Calculated properties

Compound & System & Theory & Remark & d$_{min}$(B–Cl) [Å] & Longest B–Cl bond length [Å] & B–Ge(surf) bond length [Å] & Δz above the uppermost heavy atom of the adsorbate-free surface [Å] \\
\hline
pristine Si$_{0.5}$Ge$_{0.5}$(100) with buckled dimers in a p(2×2) arrangement & B atom (in BCl2; bonded to 2 Cl, and to Ge of the surface) of reacted BCl3 (split into BCl2 (on Ge) and Cl (on Si)), adsorbate coverage of 0.82 per nm² & r2SCAN+rVV10 & one random arrangement of the alloy; other products may be lower & 1.74 & 1.75 & 2.05 & 1.5 \\